Q: What does PBE give for SnFeCu2S4 (space group I-42m, no. 121)?
A: The density of states within about 0.2 eV of the Fermi level is 0.343 states/eV per atom, the spin polarisation near the Fermi level is -59.89 % and the largest spin moment on one atom is 3.116 μB.

Q: What does GFN1-xTB (tight binding) give for Ni4CoSi10 (space group I4/mmm, no. 139) (ε_biax = -0.5% in the (001) plane)?
A: The volume is 14.7 Å³ per atom.